Simulation summary

O* on -3.7%-strained Pt/Pt/Ag(111) by the mean of r2SCAN and BEEF-vdW (remark: the structure didn't stay intact) → adsorption energy of atomic oxygen at 1/4 monolayer coverage -1.21 eV, adsorption energy of oxygen on increasing the coverage from 1/4 to 1/2 ML -0.71 eV, Φ(1/4 ML) − Φ(clean) 0.18 eV, vertical vibrational frequency of oxygen at a coverage of 1/4 monolayer 447 cm⁻¹, ΔE_swap of the top two layers with O adsorbed 0.00 eV/atom
atomic oxygen on the Tc monolayer supported on Ir/Re(0001) at a strain of +6% by PET-MAD (a learned potential) → adsorption energy of atomic oxygen at 1/4 monolayer coverage -4.95 eV, adsorption energy of oxygen on increasing the coverage from 1/4 to 1/2 ML -4.67 eV, differential O chemisorption energy (1/2 → 1 ML) -4.05 eV, vertical vibrational frequency of oxygen at a coverage of 1/4 monolayer 480 cm⁻¹